r2SCAN shifted to the HSE06 gap with spin–orbit coupling gives AgBiW2O8 [I-4] a n⊥c (λ = 589 nm) of 2.35 and an index of refraction along c at a wavelength of 589 nm of 2.26. r2SCAN+rVV10 shifted to the HSE06 gap gives NaLi2I2Br [Cmc2_1, no. 36] a refractive index n along [100] at λ = 589 nm of 1.75, a real part of the refractive index for E ∥ b at 589 nm of 1.76 and an index of refraction along c at a wavelength of 589 nm of 1.76. r2SCAN+rVV10 shifted to the HSE06 gap gives K3Pb2US6 [C2/m, no. 12] a refractive index at 589 nm normal to the ab plane of 2.37, a real part of the refractive index for E ∥ b at 589 nm of 2.69 and a refractive index n along [100] at λ = 589 nm of 2.70. r2SCAN shifted to the HSE06 gap predicts that Na2PbRhF8 [P2/m, no. 10] has a 589 nm refractive index for polarization 14° off the c-axis of 1.49, a real part of the refractive index for E ∥ b at 589 nm of 1.51 and a refractive index at 589 nm in a direction 17° from the a axis of 1.61. r2SCAN+rVV10 shifted to the HSE06 gap predicts that K2Tl2P2S6 [C2/m, no. 12] has a n(589 nm) nearly ⊥ bc of 2.28, a 589 nm refractive index for polarization 8° off the c-axis of 2.34 and a real part of the refractive index for E ∥ b at 589 nm of 2.46. r2SCAN shifted to the HSE06 gap gives Ba2In2O5 (barium indium oxide) [C2/m, no. 12] a 589 nm refractive index for polarization 36° off the c-axis of 1.97, a real part of the refractive index for E ∥ b at 589 nm of 2.01 and a refractive index at 589 nm in a direction 17° from the a axis of 2.06. r2SCAN shifted to the HSE06 gap predicts that K3Si(NO3)F6 [P6_3/mmc, no. 194] has a n⊥c (λ = 589 nm) of 1.50 and an index of refraction along c at a wavelength of 589 nm of 1.39. r2SCAN shifted to the HSE06 gap predicts that Lu(IO3)F2 [C2] has a real part of the refractive index for E ∥ b at 589 nm of 1.86, a 589 nm refractive index for polarization 47° off the c-axis of 1.94 and a refractive index at 589 nm in a direction 36° from the a axis of 1.99.